Ge2Sc2Te5 in P-3m1 by DFT (LDA) -> E_f -0.71 eV/atom
MoGeSi in I4mm by DFT (LDA) (remark: doubtful: it includes the strain energy of another functional's geometry) -> E_f -0.37 eV/atom
Hf2ZrTiN4Br4 in Fmm2 by PBE+D3(BJ) -> E_f -1.73 eV/atom
Hf2ZrTa3N6 in P-62m by DFT-PBE -> E_f -1.34 eV/atom